DFT results

formula  space group  functional  result
orthorhombic LuGd7O12  I2_12_12_1  r2SCAN  average phonon frequency of the Gd atoms 143 cm-1; average phonon frequency of the Lu atoms 137 cm-1; average phonon frequency of the O atoms 388 cm-1
Sr2FeAsO6  Fm-3m  r²SCAN+U  average phonon frequency of the Sr atoms 141 cm-1; average phonon frequency of the Fe atoms 247 cm-1; average phonon frequency of the As atoms 306 cm-1; average phonon frequency of the O atoms 407 cm-1
BiScTeO6  P-31c  r2SCAN  average phonon frequency of the Bi atoms 88 cm-1; average phonon frequency of the Sc atoms 286 cm-1; average phonon frequency of the Te atoms 251 cm-1; average phonon frequency of the O atoms 428 cm-1
rhombohedral NiSr4O6  R-3c  r²SCAN+U  average phonon frequency of the Sr atoms 150 cm-1; average phonon frequency of the Ni atoms 324 cm-1; average phonon frequency of the O atoms 378 cm-1